First-principles data

AgGa₈Al₂ (space group P4/mmm, tetragonal) by DFT-r2SCAN -> computed VBM–CBM gap 0.0 eV
Sc4Bi3Te (space group Cmmm) by r²SCAN+rVV10 -> computed VBM–CBM gap 0.0 eV